Computed values

formula; system; theory; remark; result
bare m-ZrO2(-111) surface; ordered monolayer of the carboxylic acid C12H25NO2 (R-COOH → RCOO* + H*, R = 11-aminoundecyl, H* on a surface anion), 4.51 × 10¹⁴ molecules/cm², 2 per cell; BEEF-vdW on rev-vdW-DF2 geometries; "this kind of calculation missed its lab check; such changes were mostly too negative"; Φ_coated − Φ_uncoated (step in E_vac at zero band bending) -1.80 eV
unmodified TiN (100) surface; ordered monolayer of the carboxylic acid C7HF5O2 (R-COOH → RCOO* + ½ H2, R = pentafluorophenyl), 3.2 × 10¹⁴ molecules/cm², 2 per cell; optB88-vdW on rev-vdW-DF2 geometries; "this kind of calculation missed its lab check; such changes were mostly too negative; noisy by about 0.05 eV"; ΔΦ 1.34 eV
pristine (111) facet of Al; ordered monolayer of the thiol C10H5F17S (R-SH → RS* + ½ H2, R = 1H,1H,2H,2H-perfluorodecyl), 3.63 × 10¹⁴ molecules/cm², 1 per cell; r²SCAN+rVV10 on rev-vdW-DF2 geometries; "this kind of calculation missed its lab check; such changes were mostly too negative; a thicker slab binds a little more weakly"; ΔΦ 0.42 eV
bare tetragonal SrTiO3(001), SrO-ended; ordered monolayer of the sulfonic acid C4H10O3S (R-SO3H → RSO3* + H*, R = butyl, H* on a surface anion), 4.95 × 10¹⁴ molecules/cm², 3 per cell; optB88-vdW on rev-vdW-DF2 geometries; "this kind of calculation missed its lab check; such changes were mostly too negative"; Φ_coated − Φ_uncoated (step in E_vac at zero band bending) 1.97 eV